DFT results

[optPBE-vdW] Zn2CoMn (No. 99), neutral zinc-on-manganese antisite (Zn_Mn), 32-atom simulation cell: density of states within about 0.4 eV of the Fermi level = 0.777 states/eV per atom, spin polarisation near the Fermi level = -14.07 %, net spin moment of the cell = 0.675 μB, largest spin moment on one atom = 2.887 μB
[r2SCAN+SOC] Al9Ag2Ca3 (No. 12): density of states within about 0.4 eV of the Fermi level = 0.238 states/eV per atom
[r2SCAN+SOC] RhRu6 (C2/m): density of states within about 0.4 eV of the Fermi level = 1.034 states/eV per atom
[r2SCAN meta-GGA] PdCoLa4 (No. 10): density of states within about 0.4 eV of the Fermi level = 0.965 states/eV per atom
[DFT (PBEsol)] SnAu2Y2 (No. 136), neutral gold self-interstitial (Au_i), 40-atom simulation cell: density of states within about 0.4 eV of the Fermi level = 0.457 states/eV per atom
[r2SCAN meta-GGA] ZrPd14Sn (P4/mmm), neutral Pd vacancy (site 4 of 5), 32-atom cell: density of states within about 0.4 eV of the Fermi level = 0.898 states/eV per atom
[DFT (PBEsol)] Sc4PSe2S (No. 10), neutral scandium vacancy (V_Sc) (next to 2 P, 1 S and 3 Se), 32-atom simulation cell: density of states within about 0.4 eV of the Fermi level = 0.397 states/eV per atom
[r2SCAN meta-GGA] Nb2Ti2ZrN5 (No. 107), nitrogen-site arsenic (As_N) (next to 5 Ti and 1 Zr), 1 of 25 replaced: density of states within about 0.4 eV of the Fermi level = 0.338 states/eV per atom